Simulation summary

At the PET-OMat-S (machine-learned potential) level, the (100) surface of tetragonal MgMnP (space group P4/nmm) (7.4 Å thick) shows an E$_{surf}$ of 1.20 J/m2. According to LDA, monoclinic TaNb$_3$N$_4$O$_4$ (space group Cm) has a hole eff. mass (directional harmonic avg.) of 1.086 m0 and a ΔE$_{mix}$ vs. C2/m TaNO and C2/m NbNO of 4.509 meV per atom. According to r²SCAN+rVV10, the (100) surface of orthorhombic Pt$_3$Si (space group Pnma) (13.8 Å thick) (remark: doubtful: it includes the strain energy of another functional's geometry) has an E$_{surf}$ of 2.12 J/m2. According to HSE06, titanium-site niobium in trigonal TiTaGe (space group P31m) (1 out of 9) has a ΔE$_{sub}$ of 0.85 eV. At the r²SCAN+D3(BJ)-ATM+SOC level, the (100) surface of BaAg2InSe4 (space group I-42m) (3.6 Å film) shows an electronic density of states near the Fermi level (within about 0.2 eV) of 1.201 states/eV per atom. According to HSEsol, S substituting for B in ZrFe3B2 (space group P6/mmm) (1 in 12) has an electronic density of states near the Fermi level (within about 0.4 eV) of 0.442 states/eV per atom, a spin polarisation in the vicinity of the Fermi level of 13.06 %, a net magnetic moment of the simulation cell (spin only) of 40.06 μ_B and a largest local magnetic moment (spin contribution) of 2.623 μ_B. According to PBEsol, a neutral manganese antisite on the tungsten site in tetragonal Ti$_5$WMn$_4$ (space group P4/mmm) (40-site supercell) (remark: doubtful) has a mean outward displacement of first-shell atoms from the defect site of -0.033 Å and a maximum host-atom displacement of 0.061 Å. According to PBEsol, a slab cut parallel to the (010) plane of Cr$_2$B (≈7 Å thick, Cr → Mo substitution at the outermost Cr sites) has a WF of 3.76 eV.